Calculated properties

With vdW-DF2, we obtain for atomic nitrogen on the bare W(110) surface (coverage 0.88 per nm²) a shortest bond from adsorbate N to surface W of 1.98 angstrom.